Task: estimate the r²SCAN+rVV10 result for p-toluidine adsorbed on methylated a-SiO2 (SiOCH model) with 2.8 Si-CH3 and 1.4 OH per nm² (1.45 nm² cell) (remark: one patch of a glass that a learned potential made; the slab may have a lower form).
Answer: adsorption-induced change in cell dipole moment, positive with the positive end outward 0.08 e Å, adsorption-energy ZPE correction 0.07 eV and ΔS_ads (harmonic, 250 °C, 1 bar) -195 J/(mol K)

Q: What does r²SCAN+rVV10 give for dichlorobis(cyclopentadienyl)hafnium adsorbed on β-Si3N4(0001) surface terminated with 6.0 OH nm⁻² and 6.0 NH nm⁻² (1.50 nm² cell) (remark: the slab has a lower form)?
A: The adsorption-induced change in cell dipole moment, positive with the positive end outward is 1.24 e Å, the adsorption-energy ZPE correction is 0.02 eV and the ΔS_ads (harmonic, 250 °C, 1 bar) is -190 J/(mol K).

Q: What does r²SCAN+rVV10 give for butyltrihydroxysilane adsorbed on W(110) (clean surface) (1.13 nm² cell) (remark: the adsorbed molecule has a nearly broken bond)?
A: The adsorption-induced change in cell dipole moment, positive with the positive end outward is 0.68 e Å, the ΔWF upon adsorption is -1.10 eV, the adsorption-energy ZPE correction is 0.02 eV and the ΔS_ads (harmonic, 250 °C, 1 bar) is -244 J/(mol K).

Task: estimate the r²SCAN+rVV10 result for (dimethylamino)dimethyl(3,3,3-trifluoropropyl)silane adsorbed on Ru(0001) (clean surface) (1.01 nm² cell).
Answer: adsorption-induced change in cell dipole moment, positive with the positive end outward 0.77 e Å, ΔWF upon adsorption -1.40 eV, adsorption-energy ZPE correction -0.03 eV and ΔS_ads (harmonic, 250 °C, 1 bar) -229 J/(mol K)

Task: estimate the r²SCAN+rVV10 result for bis(ethylcyclopentadienyl)ruthenium adsorbed on amorphous Al2O3 with 7.2 OH per nm² (1.11 nm² cell) (remark: includes a surface proton's move; one patch of a glass that a learned potential made; the slab has a lower form).
Answer: adsorption-induced change in cell dipole moment, positive with the positive end outward 0.10 e Å, adsorption-energy ZPE correction 0.03 eV and ΔS_ads (harmonic, 250 °C, 1 bar) -189 J/(mol K)

Q: What does r²SCAN+rVV10 give for MoCl5 adsorbed on clean amorphous HfO2 (1.19 nm² cell) (remark: one patch of a glass that a learned potential made)?
A: The adsorption-induced change in cell dipole moment, positive with the positive end outward is -0.53 e Å, the adsorption-energy ZPE correction is 0.04 eV and the ΔS_ads (harmonic, 250 °C, 1 bar) is -203 J/(mol K).

Task: estimate the r²SCAN+rVV10 result for H2 adsorbed on a full inhibitor layer of pyridine (bound by pyridine → C5H4N* + ½ H2; 4.5 per nm²) on bare TiN(100) (1.78 nm² cell).
Answer: adsorption-induced change in cell dipole moment, positive with the positive end outward 0.01 e Å, ΔWF upon adsorption -0.01 eV, adsorption-energy ZPE correction 0.13 eV and ΔS_ads (harmonic, 250 °C, 1 bar) -110 J/(mol K)

Task: estimate the r²SCAN+rVV10 result for butanethiol adsorbed on (110)-oriented Mo with a (2×1) superstructure of O in threefold hollows (one O per two surface Mo atoms) (1.12 nm² cell).
Answer: adsorption-induced change in cell dipole moment, positive with the positive end outward 0.66 e Å, ΔWF upon adsorption -1.06 eV, adsorption-energy ZPE correction 0.03 eV and ΔS_ads (harmonic, 250 °C, 1 bar) -185 J/(mol K)